According to the study of doping limits (r²SCAN, against HSE06's band edges), orthorhombic SnO2 (tin oxide) (Pnma) has a p-type pinning energy relative to the VBM of 1.12 eV and a CBM energy minus n-type Fermi-level pinning energy of -2.03 eV.